At the DFT (r2SCAN) level, a neutral O-site vacancy in ErPr3O6 (R-3, rhombohedral) (remark: 4f moments left out) shows a total magnetic moment change ΔM upon vacancy formation of 0.00 μ_B.
According to r2SCAN+U, a V$_{\mathrm{O}}^{0}$ center in cobalt orthosilicate (Co$_{2}$SiO$_{4}$) (No. 74) has a total magnetic moment change ΔM upon vacancy formation of 0.00 μ_B.
According to DFT (r2SCAN), a V$_{\mathrm{Sn}}^{0}$ center in alpha-tin telluride has a total magnetic moment change ΔM upon vacancy formation of 0.00 μ_B.
At the DFT (r2SCAN) level, a neutral N vacancy in Y3GeN2 (C2/m) shows a total magnetic moment change ΔM upon vacancy formation of 0.00 μ_B.
At the r2SCAN+rVV10 level, a neutral Sb vacancy in Sb2AsTe (R-3m) shows a total magnetic moment change ΔM upon vacancy formation of 0.00 μ_B.
According to DFT (r2SCAN), a V$_{\mathrm{Sr}}^{0}$ center in Sr-Pd-Ga compound SrPdGa$_{2}$ (No. 63) has a total magnetic moment change ΔM upon vacancy formation of 0.00 μ_B.
According to DFT (r2SCAN), a V$_{\mathrm{Mg}}^{0}$ center in Mg$_{5}$SeS$_{4}$ (No. 166) has a total magnetic moment change ΔM upon vacancy formation of 0.07 μ_B.
At the r2SCAN+rVV10 level, a V$_{\mathrm{Ag}}^{0}$ center in In$_{2}$Ag$_{2}$SeS$_{3}$ (No. 5) shows a total magnetic moment change ΔM upon vacancy formation of 0.00 μ_B.